Mg-substituted perovskite BaZrO3 (1 Mg on Ba sites per 8 formula units) (stress-free, space group Amm2, pseudocubic axes a ≤ b ≤ c) was studied in PBEsol on r2SCAN+rVV10 geometries (remark: not checked against measurements), where its average Born effective charge of Zr along the a axis equals 6.07 e, its bb component of the Born effective charge tensor averaged over Zr sites equals 5.89 e, its mean Z*_cc(Zr) equals 5.89 e, its average Born effective charge of O along the a axis equals -2.89 e, its bb component of the Born effective charge tensor averaged over O sites equals -2.85 e and its mean Z*_cc(O) equals -2.85 e.